First-principles data

Crystal; Space group; Case; Functional; Calculated smallest direct gap [eV]
ScSi2TaO8; I-4; on the lattice of LuSi2TaO8; RPBE; 3.484
rubidium aluminate; Fd-3m; +1.6% biaxial strain in the (001) plane; HSE06@PBE; 5.015